{"compound": "rhodium palladium antimonide RhPdSb4", "space_group": "P21/c, monoclinic", "method": "r²SCAN", "Re εr at 633 nm wavelength": 6.2, "imaginary part of the dielectric constant at a wavelength of 633 nm": 33}
{"compound": "lutetium palladium silicide LuPd2Si", "space_group": "Pnma, orthorhombic", "method": "r²SCAN", "Re εr at 633 nm wavelength": 4.0, "imaginary part of the dielectric constant at a wavelength of 633 nm": 21}
{"compound": "Sc3RuGaAl2Ge2", "space_group": "Amm2", "method": "r²SCAN", "Re εr at 633 nm wavelength": 11, "imaginary part of the dielectric constant at a wavelength of 633 nm": 20}
{"compound": "Ag2SnSe3", "space_group": "Imm2", "method": "r2SCAN+rVV10", "Re εr at 633 nm wavelength": 7.4, "imaginary part of the dielectric constant at a wavelength of 633 nm": 4.9}
{"compound": "ZrIrZn2", "space_group": "Pmmn", "method": "r²SCAN", "Re εr at 633 nm wavelength": 11, "imaginary part of the dielectric constant at a wavelength of 633 nm": 24}
{"compound": "YNiRu2C", "space_group": "P4/mmm", "method": "r²SCAN", "Re εr at 633 nm wavelength": 6.8, "imaginary part of the dielectric constant at a wavelength of 633 nm": 21}
{"compound": "intermetallic Cu5Zn4Ga", "space_group": "P4/mmm, tetragonal", "method": "r²SCAN", "Re εr at 633 nm wavelength": -8.0, "imaginary part of the dielectric constant at a wavelength of 633 nm": 8.6}
{"compound": "CsCl-type ZnGd", "method": "r²SCAN", "Re εr at 633 nm wavelength": 0.45, "imaginary part of the dielectric constant at a wavelength of 633 nm": 20}
{"compound": "tungsten telluride W3Te4", "space_group": "R-3, rhombohedral", "method": "r2SCAN+rVV10", "Re εr at 633 nm wavelength": 13, "imaginary part of the dielectric constant at a wavelength of 633 nm": 10}
{"compound": "intermetallic BaCaPt2Ga4", "space_group": "Amm2, orthorhombic", "method": "r²SCAN", "Re εr at 633 nm wavelength": -6.1, "imaginary part of the dielectric constant at a wavelength of 633 nm": 16}
{"compound": "NdRu4P12", "space_group": "Im-3", "method": "r²SCAN", "Re εr at 633 nm wavelength": 21, "imaginary part of the dielectric constant at a wavelength of 633 nm": 11}
{"compound": "intermetallic Er3Ir3Ga8", "space_group": "Immm, orthorhombic", "method": "r²SCAN", "Re εr at 633 nm wavelength": 6.9, "imaginary part of the dielectric constant at a wavelength of 633 nm": 20}
{"compound": "BiY4PSe2", "space_group": "P2/m, monoclinic", "method": "r2SCAN+rVV10", "Re εr at 633 nm wavelength": 4.8, "imaginary part of the dielectric constant at a wavelength of 633 nm": 5.3}
{"compound": "intermetallic KAgPb2", "space_group": "Cmcm, orthorhombic", "method": "r²SCAN", "Re εr at 633 nm wavelength": 1.3, "imaginary part of the dielectric constant at a wavelength of 633 nm": 20}
{"compound": "intermetallic La5Al2Sn5", "space_group": "C2/m, monoclinic", "method": "r²SCAN", "Re εr at 633 nm wavelength": 1.7, "imaginary part of the dielectric constant at a wavelength of 633 nm": 18}
{"compound": "GdRh4Cd", "space_group": "F-43m", "method": "r²SCAN", "Re εr at 633 nm wavelength": -11, "imaginary part of the dielectric constant at a wavelength of 633 nm": 24}
{"compound": "intermetallic Hf2Zn2In", "space_group": "P4/mbm, tetragonal", "method": "r²SCAN", "Re εr at 633 nm wavelength": 2.5, "imaginary part of the dielectric constant at a wavelength of 633 nm": 18}
{"compound": "intermetallic Rh4Ir", "space_group": "I4/m, tetragonal", "method": "r²SCAN", "Re εr at 633 nm wavelength": -36, "imaginary part of the dielectric constant at a wavelength of 633 nm": 36}
{"compound": "intermetallic Sr3Zn4Sn2", "space_group": "C2/m, monoclinic", "method": "r²SCAN", "Re εr at 633 nm wavelength": -5.5, "imaginary part of the dielectric constant at a wavelength of 633 nm": 16}
{"compound": "intermetallic MgZr2Ga9", "space_group": "P4/mmm, tetragonal", "method": "r²SCAN", "Re εr at 633 nm wavelength": -13, "imaginary part of the dielectric constant at a wavelength of 633 nm": 31}
{"compound": "titanium indium hydride Ti3InH", "space_group": "Pm-3m, cubic", "method": "r²SCAN", "Re εr at 633 nm wavelength": -1.7, "imaginary part of the dielectric constant at a wavelength of 633 nm": 21}
{"compound": "Y2Au4ZnIn", "space_group": "P4/mmm", "method": "r²SCAN", "Re εr at 633 nm wavelength": -17, "imaginary part of the dielectric constant at a wavelength of 633 nm": 11}
{"compound": "Ti2TaAu", "space_group": "P4/mmm", "method": "r²SCAN", "Re εr at 633 nm wavelength": -3.7, "imaginary part of the dielectric constant at a wavelength of 633 nm": 20}
{"compound": "copper antimonide CuSb", "space_group": "Cmcm, orthorhombic", "method": "r²SCAN", "Re εr at 633 nm wavelength": -9.4, "imaginary part of the dielectric constant at a wavelength of 633 nm": 11}